First-principles data

formula & space group & case & method & mean atomic volume [Å³/atom] \\
\hline
Hf2N2S & Immm & - & PET-MAD-S 1.6 (machine-learned potential) & 16.6 \\
Mo5W & P4/mmm & - & hybrid DFT (HSE06) & 15.5 \\
Ta$_2$NiAl$_3$ & P6$_3$/mmc & at 5 GPa & hybrid DFT (HSE06) & 14.2 \\
Cs$_2$Mg$_2$CuAgSe$_4$ & C2/m & - & DFT (r2SCAN) & 29.7 \\